HSE06+D3 run on Kr (krypton) (R-3m) finished: density = 2.496 g/cm³, mean distance to the nearest neighbour = 4.287 Å, lattice constant a = 4.288 Å, lattice constant c = 31.51 Å, shortest distance from Kr to another atom = 4.286 Å; vs measured: Kr (solid, Fm-3m): density 2.82 g/cm³ (solid state)
PBEsol run on Sc3FeIn (Pm-3m) finished: density = 4.719 g/cm³, mean distance to the nearest neighbour = 2.575 Å, lattice constant a = 4.755 Å, mean distance from the Sc site to its 2 nearest neighbours = 2.378 Å
HSE06 run on LiBa2CuSb2 (P-6m2) finished: density = 5.357 g/cm³, mean distance to the nearest neighbour = 3.025 Å, lattice constant a = 4.747 Å, lattice constant c = 9.349 Å, mean distance from the Sb site to its 3 nearest neighbours = 2.741 Å
r2SCAN run on AgCuHgGeTe4 (Ama2) finished: density = 6.475 g/cm³, mean distance to the nearest neighbour = 2.618 Å, lattice constant a = 9.221 Å, lattice constant b = 8.831 Å, lattice constant c = 12.03 Å, mean distance from the Te site to its 4 nearest neighbours = 2.716 Å
r2SCAN run on Mg2Y2Rh4SnSi3 (C2/m) finished: density = 6.599 g/cm³, mean distance to the nearest neighbour = 2.586 Å, lattice constant a = 13.52 Å, lattice constant b = 8.483 Å, lattice constant c = 9.951 Å, β of the conventional cell = 132.1 °
r2SCAN run on CaMg5ZnCu (C2/c) finished: density = 2.733 g/cm³, mean distance to the nearest neighbour = 2.777 Å, lattice constant a = 9.259 Å, lattice constant b = 10.50 Å, lattice constant c = 8.075 Å, β of the conventional cell = 115.9 °
r2SCAN run on SnBiTe3 (P2_1/m) finished: density = 6.633 g/cm³, mean distance to the nearest neighbour = 3.038 Å, lattice constant a = 7.457 Å, lattice constant b = 4.307 Å, lattice constant c = 11.28 Å, β of the conventional cell = 100.8 °
PBEsol run on Ti5In3 (Cmmm) finished: density = 6.718 g/cm³, mean distance to the nearest neighbour = 2.885 Å, lattice constant a = 8.350 Å, lattice constant b = 8.411 Å, lattice constant c = 4.109 Å, mean distance from the Ti site to its 12 nearest neighbours = 2.938 Å
PBEsol run on Ca2Au4AgSn3 (P-4m2) finished: density = 9.681 g/cm³, mean distance to the nearest neighbour = 2.812 Å, lattice constant a = 4.401 Å, lattice constant c = 11.79 Å, mean distance from the Ca site to its 16 nearest neighbours = 3.528 Å
r2SCAN run on NbRu5PtAl5 (I-4m2) finished: density = 9.314 g/cm³, mean distance to the nearest neighbour = 2.590 Å, lattice constant a = 4.267 Å, lattice constant c = 18.18 Å, mean distance from the Pt site to its 14 nearest neighbours = 2.792 Å
PBEsol run on Au2InSn (R3m) finished: density = 11.59 g/cm³, mean distance to the nearest neighbour = 2.807 Å, lattice constant a = 3.960 Å, lattice constant c = 19.86 Å, shortest distance from Au to another atom = 2.792 Å
r2SCAN run on HfInSn (Cmcm) finished: density = 10.26 g/cm³, mean distance to the nearest neighbour = 2.954 Å, lattice constant a = 4.150 Å, lattice constant b = 15.38 Å, lattice constant c = 4.176 Å, mean distance from the Hf site to its 12 nearest neighbours = 3.181 Å
r2SCAN run on ZrFeRhIn (F-43m) finished: density = 9.435 g/cm³, mean distance to the nearest neighbour = 2.752 Å, lattice constant a = 6.356 Å, mean distance from the In site to its 8 nearest neighbours = 2.752 Å
HSE06+D3 run on Ge2H6Cl5SeTa (Cmc2_1) finished: density = 3.022 g/cm³, mean distance to the nearest neighbour = 1.895 Å, lattice constant a = 8.536 Å, lattice constant b = 13.34 Å, lattice constant c = 11.36 Å, mean distance from the Ge site to its 3 nearest neighbours = 1.515 Å
PBEsol run on FeCo7 (Fm-3m), -1% (001) biaxial strain finished: density = 9.349 g/cm³, mean distance to the nearest neighbour = 2.432 Å, shortest distance from Fe to its first shell of neighbours = 2.432 Å, longest distance from Fe to its first shell of neighbours = 2.459 Å, strain normal to the (001) plane = 1.170 %
PBEsol run on K3TaSe4 (I-42m) finished: density = 3.137 g/cm³, mean distance to the nearest neighbour = 2.706 Å, lattice constant a = 7.012 Å, lattice constant c = 13.23 Å, mean distance from the K site to its 4 nearest neighbours = 3.222 Å